Simulation summary

Y₂GeMoO₈ [I-4], In on the Ge site, 1 in 4
functional: r²SCAN
lattice constant a: 5.136 angstrom
c: 11.08 angstrom
average of the 4 shortest interatomic distances from the doping site: 2.046 angstrom
ΔV/V (per-atom volumes): 2.057 %

Ti₅Co₂ [P-1], Sc on the Ti site (12-fold site), 1 in 20
functional: GGA-PBEsol
density of states N(E) averaged over approximately E_F ± 0.4 eV: 1.073 states/eV per atom

CrSCl [P3m1], sheet, 1 layer
functional: r2SCAN+rVV10
computed electronic band gap: 2.14 eV

BaSrPdAg (110) [F-43m], 10.8 Å film
functional: HSE06
computed electronic band gap: 0.00 eV